Simulation summary

HSE06 predicts that BaSiP2 [I-42d] has a calculated least direct gap of 1.51 eV. r²SCAN gives Ge1 Pd1 Sc2 [P2₁/m, No. 11] a volume of 19.2 Å³/atom.